First-principles data

1. D019 Ir3W, Zn_Ir center, 1 in every 18 substituted: DFT (PBEsol) N(E) within ~0.4 eV of EF 0.568 states/eV per atom
2. trigonal RhSc6Te2 in #157, neutral Sc_Te center, 27-atom simulation cell: DFT (PBEsol) N(E) within ~0.4 eV of EF 1.027 states/eV per atom
3. orthorhombic MoNbS8W2 in #25: optB88-vdW N(E) within ~0.4 eV of EF 0.291 states/eV per atom
4. rhombohedral Co3GaSc2 in #166: DFT-LDA N(E) within ~0.4 eV of EF 1.231 states/eV per atom
5. PdAu12Ag3 in P4/mmm, neutral Ag-on-Au antisite (site 4 of 5), 32-atom cell: DFT (r2SCAN) N(E) within ~0.4 eV of EF 0.291 states/eV per atom
6. ζ′-Au5Sn, Y_Au center (next to 10 Au and 2 Sn), 1 in every 20 substituted: DFT (r2SCAN) N(E) within ~0.4 eV of EF 0.303 states/eV per atom
7. BaLaAu2Zn2 in P-3m1: optPBE-vdW N(E) within ~0.4 eV of EF 0.729 states/eV per atom
8. hexagonal As3Ga3Y10 in #189, Hf_Y center (8-fold site), 5% Hf doping: rev-vdW-DF2 N(E) within ~0.4 eV of EF 0.772 states/eV per atom
9. monoclinic HfSi6TaZr in #3, Nb_Ta center, 1 in every 4 substituted: TM N(E) within ~0.4 eV of EF 0.287 states/eV per atom
10. Zr2TiMoC4 in C2/m: HISS N(E) within ~0.4 eV of EF 0.255 states/eV per atom
11. tetragonal CaInNSr2 in #123, Ba_Sr center, 1 in every 12 substituted: DFT (PBEsol) N(E) within ~0.4 eV of EF 0.874 states/eV per atom
12. CsRb2OsO4 in I-4m2, Rh substituting for Os, 1 in 4: DFT (PBEsol) N(E) within ~0.4 eV of EF 0.484 states/eV per atom, spin polarisation in the vicinity of the Fermi level 21.41 %, net μ_spin per cell 4.987 μ_B, max. atomic spin moment ms 1.328 μ_B
13. gray tin (tin), Al_Sn center, 3.12% Al doping: DFT-LDA (remark: doubtful) N(E) within ~0.4 eV of EF 0.158 states/eV per atom
14. tetragonal PbPt5Si in #123, As_Si center, 1 in every 4 substituted: SG4 N(E) within ~0.4 eV of EF 0.251 states/eV per atom
15. cubic FeMnTi2 in #225: r2SCAN+rVV10 N(E) within ~0.4 eV of EF 0.719 states/eV per atom, spin polarisation in the vicinity of the Fermi level -62.02 %, max. atomic spin moment ms 0.943 μ_B
16. Zr2PdSb3 in P-4m2, neutral Sb vacancy (5-fold site), 24-atom cell: r2SCAN-L N(E) within ~0.4 eV of EF 0.552 states/eV per atom
17. (110)-oriented tetragonal B2CrW surface in #109, 6.4 Å thick layer: DFT (PBEsol) N(E) within ~0.4 eV of EF 0.570 states/eV per atom
18. orthorhombic GaNZr3 in #63, O_N center, 1 in every 6 substituted: EV93 N(E) within ~0.4 eV of EF 0.578 states/eV per atom
19. orthorhombic Co7Ir5 in #25, neutral V_Ir center (site 1 of 5), 48-atom simulation cell: r2SCAN+rVV10 N(E) within ~0.4 eV of EF 0.899 states/eV per atom, spin polarisation in the vicinity of the Fermi level -38.02 %, net μ_spin per cell 61.09 μ_B, max. atomic spin moment ms 2.065 μ_B
20. rhombohedral Hf3N8TiZr3 in #166, neutral V_N center (6-fold site), 60-atom simulation cell: hybrid DFT (HSE06) (remark: doubtful) N(E) within ~0.4 eV of EF 0.166 states/eV per atom
21. monoclinic ordered Cd0.8Hg0.2O in #12, Cl_O center (next to 6 Cd), 1 in every 15 substituted: r2SCAN+D3(BJ)-ATM N(E) within ~0.4 eV of EF 0.045 states/eV per atom
22. MgNiZn11 in P-1: r2SCAN+rVV10 (remark: doubtful: the k-mesh, or the interpolation on it, may be too coarse) N(E) within ~0.4 eV of EF 0.275 states/eV per atom
23. rhombohedral AsCTi2 in #166, Nb_Ti center, 1 in every 14 substituted: r2SCAN+rVV10 N(E) within ~0.4 eV of EF 0.524 states/eV per atom
24. hexagonal Ga3IrY2 in #194: DFT (r2SCAN) N(E) within ~0.4 eV of EF 0.406 states/eV per atom
25. cubic AuCTi3 in #221, Si_C center, 1 in every 8 substituted: DFT (PBEsol) N(E) within ~0.4 eV of EF 0.807 states/eV per atom
26. PtAgCu6 in P4/mmm: MS0 N(E) within ~0.4 eV of EF 0.292 states/eV per atom
27. orthorhombic Al2CuNi2Ti in #38, neutral Cu_Ti center, 24-atom simulation cell: DFT (PBEsol) N(E) within ~0.4 eV of EF 0.622 states/eV per atom
28. tetragonal Al8PdTi2 in #123: optB86b-vdW N(E) within ~0.4 eV of EF 0.494 states/eV per atom
29. tetragonal RhTi3W2 in #123: MS2 N(E) within ~0.4 eV of EF 0.973 states/eV per atom
30. pyrite-type iridium oxide: r2SCAN+SOC N(E) within ~0.4 eV of EF 0.588 states/eV per atom
31. Mo in Im-3m, Sc substituting for Mo, 1 in 32: DFT-LDA (remark: doubtful) N(E) within ~0.4 eV of EF 0.620 states/eV per atom
32. hexagonal Cu2Si in #189, neutral Cu_Si center (site 1 of 2), 27-atom simulation cell: hybrid DFT (HSE06) N(E) within ~0.4 eV of EF 0.207 states/eV per atom